Calculated properties

CuSi₂BP₄ (I-42m, #121)
functional: DD-r²SCANH with spin-orbit coupling
DD-r²SCANH Eg(min. direct) − Eg(fundamental): 0.04 eV

YGeO2(AsO4) (P21/m)
functional: DD-r²SCANH with spin-orbit coupling
DD-r²SCANH Eg(min. direct) − Eg(fundamental): 0.00 eV

MgF₂ (magnesium fluoride) (Pa-3, #205)
functional: DD-r²SCANH
DD-r²SCANH Eg(min. direct) − Eg(fundamental): 0.00 eV

CoAlB₂O₆ (P2/c, #13)
functional: DD-r²SCANH
DD-r²SCANH Eg(min. direct) − Eg(fundamental): 0.03 eV